compound  symmetry  system  method  remark  isotropic ³¹P hyperfine coupling constant [MHz]  ³¹P dipolar HFC A_dip (A∥ = A_iso + 2A_dip) [MHz]
zinc-blende GaP  F-43m  Mg on Ga's site next to O on P's site, charge -1, spin 1/2, about Cs symmetry, nucleus: P with 4 Ga at 2.35 to 2.36 Å, 5.95 Å from the atom with the most spin, mean of 2 alike  r²SCAN on HSE06 geometries  the isotropic part lacks core polarization  70.5  5.94